Computed values

α-zirconium, [11-20] axis strained by +2%, remaining dimensions unchanged by PET-OMat-S (machine-learned potential) (remark: without LO-TO splitting) -> highest phonon wavenumber at q = 0 (without LO–TO splitting) 135 1/cm
Ge2 Si3 Sn1 [P3m1, trigonal] by revPBE+SOC -> ΔHf 0.1 eV atom⁻¹